Computed values

the elementary step SiSiSi* + * → Si2* + Si* on Ru(0001) was studied in harmonic transition-state theory on r2SCAN+rVV10//rev-vdW-DF2 (remark: the same calculation in rev-vdW-DF2 missed its lab check on barriers; an adsorbate's atoms are at most weakly bonded to each other), where its 200 °C forward rate constant, log10(k/s⁻¹) equals 11.0, its 300 °C forward rate constant, log10(k/s⁻¹) equals 11.3, its 400 °C forward rate constant, log10(k/s⁻¹) equals 11.4 and its base-10 logarithm of the per-site reverse rate constant in s⁻¹ at 300 °C and unit coverages equals 10.6.
the reaction CH2CN* + O* → CHCN* + OH* on the Mo(110) surface was studied in harmonic transition-state theory on rev-vdW-DF2 (remark: this method missed its lab check on barriers), where its log10 k_fwd (s⁻¹ per site, unit coverages) at 200 °C equals -3.4, its log10 k_fwd (s⁻¹ per site, unit coverages) at 300 °C equals -0.6, its log10 k_fwd (s⁻¹ per site, unit coverages) at 400 °C equals 1.4 and its base-10 logarithm of the per-site reverse rate constant in s⁻¹ at 300 °C and unit coverages equals 6.4.
Within harmonic transition-state theory on r2SCAN+rVV10//rev-vdW-DF2, the elementary step CH2CH* + * → C2H2* + H* on Ir(111) (remark: the same calculation in rev-vdW-DF2 missed its lab check on barriers) is found to have a 200 °C forward rate constant, log10(k/s⁻¹) of 11.8, a 300 °C forward rate constant, log10(k/s⁻¹) of 12.0, a 400 °C forward rate constant, log10(k/s⁻¹) of 12.2 and a base-10 logarithm of the per-site reverse rate constant in s⁻¹ at 300 °C and unit coverages of 6.7.
Within harmonic transition-state theory on r2SCAN+rVV10//rev-vdW-DF2, *CH3I → *CH3 + *I on C54-TiSi2(111) (Si-terminated) (remark: the same calculation in rev-vdW-DF2 missed its lab check on barriers) is found to have a 200 °C forward rate constant, log10(k/s⁻¹) of 3.7, a 300 °C forward rate constant, log10(k/s⁻¹) of 5.3, a 400 °C forward rate constant, log10(k/s⁻¹) of 6.4, a base-10 logarithm of the per-site reverse rate constant in s⁻¹ at 300 °C and unit coverages of -5.2 and a log10 of the reactive sticking coefficient at 300 °C of -5.2.
HCl* → Cl* + H* on Al/Sc-terminated Al3Sc(111) was studied in harmonic transition-state theory on optB88-vdW//rev-vdW-DF2 (remark: the same calculation in rev-vdW-DF2 missed its lab check on barriers; the path may rise further; probably too high; only an estimate, as no saddle converged), where its 200 °C forward rate constant, log10(k/s⁻¹) equals 12.7, its 300 °C forward rate constant, log10(k/s⁻¹) equals 12.7, its 400 °C forward rate constant, log10(k/s⁻¹) equals 12.7, its base-10 logarithm of the per-site reverse rate constant in s⁻¹ at 300 °C and unit coverages equals -2.1 and its log10 of the reactive sticking coefficient at 300 °C equals 0.0.
the reaction MoI4* → MoI3* + I* on Si-terminated tetragonal MoSi2(112) was studied in harmonic transition-state theory on r2SCAN+rVV10//rev-vdW-DF2 (remark: the same calculation in rev-vdW-DF2 missed its lab check on barriers; it probably has a faster way to split; no saddle, as the path falls straight to the products; further bonds break past the saddle), where its 200 °C forward rate constant, log10(k/s⁻¹) equals 10.4, its 300 °C forward rate constant, log10(k/s⁻¹) equals 10.7, its 400 °C forward rate constant, log10(k/s⁻¹) equals 10.9, its base-10 logarithm of the per-site reverse rate constant in s⁻¹ at 300 °C and unit coverages equals -6.3 and its log10 of the reactive sticking coefficient at 300 °C equals 0.0.
Within harmonic transition-state theory on rev-vdW-DF2, H loss from cyclic CH2CH2CH2CHCH* to cyclic CH2CH2CHCHCH* and adsorbed H on Al-terminated Al3Ti(110) (remark: this method missed its lab check on barriers) is found to have a 200 °C forward rate constant, log10(k/s⁻¹) of 2.4, a 300 °C forward rate constant, log10(k/s⁻¹) of 4.1, a 400 °C forward rate constant, log10(k/s⁻¹) of 5.3 and a log10 of the reactive sticking coefficient at 300 °C of -7.7.
the reaction Ta(CH3CH(CH2)CH3)(CH3)3Cl* → Ta(CH3)3Cl* + CH3CH(CH2)CH3* on Al-terminated Al3Ta(110) was studied in harmonic transition-state theory on optB88-vdW//rev-vdW-DF2 (remark: the same calculation in rev-vdW-DF2 missed its lab check on barriers), where its 200 °C forward rate constant, log10(k/s⁻¹) equals 7.8, its 300 °C forward rate constant, log10(k/s⁻¹) equals 8.6, its 400 °C forward rate constant, log10(k/s⁻¹) equals 9.2 and its base-10 logarithm of the per-site reverse rate constant in s⁻¹ at 300 °C and unit coverages equals -3.5.
Within harmonic transition-state theory on RPBE//rev-vdW-DF2, the reaction NH2* + O* → NH* + OH* on the Ni/Si-terminated NiSi(111) surface (remark: no saddle was found on the path) is found to have a log10 k_fwd (s⁻¹ per site, unit coverages) at 200 °C of 5.2, a log10 k_fwd (s⁻¹ per site, unit coverages) at 300 °C of 6.4, a log10 k_fwd (s⁻¹ per site, unit coverages) at 400 °C of 7.2 and a base-10 logarithm of the per-site reverse rate constant in s⁻¹ at 300 °C and unit coverages of 9.1.
the reaction RhCl(PF3)2* + Si* → Rh(PF3)2* + SiCl* on Rh(211) was studied in harmonic transition-state theory on r2SCAN+rVV10//rev-vdW-DF2 (remark: the same calculation in rev-vdW-DF2 missed its lab check on barriers; a bond is so stretched that an adsorbate may be little more than its pieces; the barrier may be far too high, as the path may not begin at the reactant's lowest pose; only an estimate, as no saddle converged; the slab's lower magnetic state isn't used; further bonds break past the saddle), where its log10 k_fwd (s⁻¹ per site, unit coverages) at 200 °C equals -1.5, its log10 k_fwd (s⁻¹ per site, unit coverages) at 300 °C equals 0.9 and its log10 k_fwd (s⁻¹ per site, unit coverages) at 400 °C equals 2.6.
the reaction WO(C2H5)Cl3* → WOCl3* + C2H5* on W(110) was studied in harmonic transition-state theory on rev-vdW-DF2 (remark: this method missed its lab check on barriers; a lower path, on which other bonds change too, may exist; only an estimate, as no saddle converged), where its 200 °C forward rate constant, log10(k/s⁻¹) equals 0.9, its 300 °C forward rate constant, log10(k/s⁻¹) equals 2.9, its 400 °C forward rate constant, log10(k/s⁻¹) equals 4.3 and its base-10 logarithm of the per-site reverse rate constant in s⁻¹ at 300 °C and unit coverages equals -5.1.
the surface reaction Ta(CH3)2(NH3)Cl2* → Ta(CH3)(NH3)Cl2* + CH3* on the N termination of ε-phase TaN(10-11) was studied in harmonic transition-state theory on rev-vdW-DF2 (remark: this method missed its lab check on barriers), where its 200 °C forward rate constant, log10(k/s⁻¹) equals 7.9, its 300 °C forward rate constant, log10(k/s⁻¹) equals 8.7, its 400 °C forward rate constant, log10(k/s⁻¹) equals 9.2 and its base-10 logarithm of the per-site reverse rate constant in s⁻¹ at 300 °C and unit coverages equals 1.9.